First-principles data

r²SCAN+rVV10 run on Sb2F7 in P21/m finished: bulk modulus = 26 GPa
r2SCAN run on Pd3Li2B in P4332 finished: permittivity at 633 nm (ε1) = -2.0, permittivity at 633 nm (ε2) = 16